Simulation summary

WC predicts that WTiSi₂C₄ [P3m1] (P3m1 ordered phase, 30% dissimilar pairs) (remark: doubtful: it includes the strain energy of another functional's geometry) has an enthalpy of formation of 0.1 eV atom⁻¹. hybrid DFT (HSE06) predicts that Ba₂AuN [Cmcm] ((001) in-plane biaxial strain of -2%) has a theoretical E_gap of 0.2 eV. hybrid DFT (HSE06) gives Sc₂OsAu [P4/mmm] (remark: without LO-TO splitting) a highest Γ-point phonon frequency of 327 cm^-1. rMS-RPBEl gives Mo₃Pt₃Co₂ [Pmm2] (+4.5% shear, axes [001] and [100]) a N(E) within ~0.2 eV of E_F of 0.807 states/eV per atom, a spin polarization near E_F of -15.71 % and a maximum local spin moment of 1.706 μB. hybrid DFT (HSE06) gives CsFeO₆I [P312] (at a pressure of 5 GPa) a reflectance R at λ = 589 nm of 10.88 %, an index of refraction at 589 nm of 1.984, an imaginary part of the refractive index at 589 nm of 0.000, an index of refraction at 193 nm of 2.010 and an imaginary part of the refractive index at 193 nm of 0.549. WC gives CaInSn [P63/mmc] (remark: doubtful: it includes the strain energy of another functional's geometry) an enthalpy of formation of -0.5 eV atom⁻¹. r²SCAN+rVV10 predicts that MoReTe₄ [P-6m2] has a volume of 26 Å³ per atom. hybrid DFT (HSE06) gives U₂Ta [I4/mmm] a volume of 19 Å³ per atom. TASK predicts that NpH₂ (neptunium dihydride) [Fm-3m] ((001) in-plane biaxial strain of +1.6%) (remark: not the ground state) has a theoretical E_gap of 0.0 eV. LDA (VWN) gives ScIr₂Hf [Fm-3m] a theoretical E_gap of 0.0 eV. hybrid DFT (HSE06) predicts that Sr₃CoC₃P₂N [Pm] has an effective mass of electrons of 1.83 m_e. PET-OMat-S (machine-learned potential) predicts that MnSnPb [Ima2] has a lowest zone-center optical phonon frequency (negative if imaginary) of 69.64 cm^-1.